Calculated properties

NaAg2ICl8 (space group No. 10) was studied in r2SCAN+rVV10, where its EFG tensor eigenvalue V_zz for I equals -183 ×10²¹ V/m², its electric field gradient asymmetry η at the iodine nucleus equals 0.02, its absolute value of eQV_zz/h at the iodine nucleus equals 3040 MHz and its highest NQR transition frequency for I equals 912 MHz.

Within r2SCAN shifted to the HSE06 gap, Li2AgP2O7 (space group No. 15) is found to have a refractive index in the long-wavelength limit of 1.71, a high-frequency relative permittivity of 2.92, a 589 nm refractive index of 1.81, a long-wavelength birefringence of 0.027, a birefringence at 589 nm of 0.128 and a direct optical absorption onset E_onset at 1 μm⁻¹ of 2.44 eV.

Zr4ZnGa (space group No. 124) was studied in r2SCAN, where its g(E_F) equals 0.99 per eV per atom.

Within r2SCAN+rVV10, Cs2NaAsBr6 (space group No. 225) is found to have a highest NQR transition frequency for Br of 114 MHz.

CsKCaBr4 (space group No. 107) was studied in r2SCAN+rVV10 shifted to the HSE06 gap, where its direct optical absorption onset E_onset at 1 μm⁻¹ equals 5.56 eV, its computed onset energy in excess of the band gap E_g equals 0.18 eV, its direct optical absorption onset E_onset at 10 μm⁻¹ equals 6.29 eV, its direct absorption coefficient at 589 nm equals 0.00 per μm and its theoretical maximum power conversion efficiency of a 0.5 μm thick solar cell from direct absorption equals 0.0 %.

Within r2SCAN, MgGe(SO4)3 (space group R3c) is found to have an average volume of magnesium atoms by Bader partitioning of 4.7 Å³, an average volume of germanium atoms by Bader partitioning of 5.9 Å³, an average volume of sulfur atoms by Bader partitioning of 3.4 Å³ and an average volume of oxygen atoms by Bader partitioning of 15.3 Å³.

Ag5In (space group No. 12) was studied in r2SCAN, where its ΔE_f equals -0.04 eV/atom.

Within r2SCAN shifted to the HSE06 gap, paraelectric CsH2PO4 is found to have a direct optical absorption onset E_onset at 1 μm⁻¹ of 8.47 eV, a computed onset energy in excess of the band gap E_g of 1.38 eV, a direct optical absorption onset E_onset at 10 μm⁻¹ of 9.04 eV, a direct absorption coefficient at 589 nm of 0.00 per μm and a theoretical maximum power conversion efficiency of a 0.5 μm thick solar cell from direct absorption of 0.0 %.

Ag2NiTeO6 (space group No. 2) was studied in r2SCAN+U, where its average volume of silver atoms by Bader partitioning equals 15.0 Å³, its average volume of nickel atoms by Bader partitioning equals 9.5 Å³, its average volume of tellurium atoms by Bader partitioning equals 8.7 Å³ and its average volume of oxygen atoms by Bader partitioning equals 11.9 Å³.

FrTiPo2 (space group No. 15) was studied in r2SCAN+rVV10 shifted to the HSE06 gap, where its refractive index at 589 nm in a direction 17° from the b axis equals 2.57, its RI at 589 nm (vibration direction 30° from a) equals 2.60 and its c-axis refractive index at 589 nm equals 3.73.

The 121Sb Mössbauer spectrum of Ba3CoSb2O9 (space group P-3m1) was studied in r2SCAN, where its Sb Mössbauer shift δ (w.r.t. InSb) equals 7.53 mm/s, its Sb quadrupole coupling constant equals -2.18 mm/s, its EFG tensor eigenvalue V_zz for Sb equals 4.97 ×10²¹ V/m² and its electric field gradient asymmetry η at the antimony nucleus equals 0.05.

Within r2SCAN+U+rVV10 shifted to the HSE06 gap, RbInCrCl6 (space group C2) is found to have a n (λ = 589 nm, E at 29° to c) of 1.68, a RI at 589 nm (vibration direction 32° from a) of 1.72 and a n_b(589 nm) of 1.72.

Within r2SCAN, Hg2Ru2O7 pyrochlore is found to have a stiffness coefficient c11 of 276 GPa, a stiffness coefficient c12 of 136 GPa and a stiffness coefficient c44 of 92.6 GPa.

Within r2SCAN, SrIrAs2 (space group No. 166) is found to have a plasma frequency of 3.68 eV, a square root of the mean-square Fermi velocity of 5.20 ×10⁵ m/s, a ρ·λ of 20.0 ×10⁻¹⁶ Ω m², a minimum plasma energy ħω_p of 2.69 eV, a highest plasma frequency ω_p in any direction of 4.09 eV and a ρ × λ (best axis) of 16.5 ×10⁻¹⁶ Ω m².

Within r2SCAN, SrPt2In4 (space group No. 62) is found to have a closest Pt–In contact distance of 2.75 Å and a closest Sr–In contact distance of 3.27 Å.

Within r2SCAN+SOC, NaPt2Se3 (space group P63mc) is found to have a hole-band spin splitting of 79 meV, a valence-band spin-splitting strength α_v of 0.44 eV Å, a spin splitting of the conduction band of 0.00 meV and a conduction-band spin-splitting coefficient α of 0.06 eV Å.

Zr8C2N (space group No. 12) was studied in r2SCAN, where its bulk resistivity times mean free path along the axis where the product is largest equals 26.2 ×10⁻¹⁶ Ω m².

Within r2SCAN shifted to the HSE06 gap, AgScSe2 (space group No. 19) is found to have a refractive index in the long-wavelength limit of 2.95, a high-frequency relative permittivity of 8.70, a 589 nm refractive index of 3.51, a long-wavelength birefringence of 0.103, a birefringence at 589 nm of 0.164 and a direct optical absorption onset E_onset at 1 μm⁻¹ of 2.17 eV.

Within r2SCAN, La3Pt4Ge4 (space group No. 71) is found to have a real part ε_1 of the complex permittivity for 633 nm light of 0.61 and an imaginary permittivity ε″ at 633 nm of 12.

Ba2Rh3PdSb4 (space group No. 115) was studied in r2SCAN, where its g(E_F) equals 0.56 per eV per atom.

KIn2PuCl6 (space group C2) was studied in r2SCAN+U, where its spontaneous magnetization equals 0.17 T.

BaFe2O4 (space group No. 182) was studied in r2SCAN+U, where its energy offset ΔE to the next same-spin valence band equals 0.00 eV.

La6RuGa2 (space group No. 189) was studied in r2SCAN, where its ΔE_f equals -0.41 eV/atom.

Within r2SCAN, SrYMg2Au4 (space group R-3m) is found to have a ΔE_f of -0.73 eV/atom.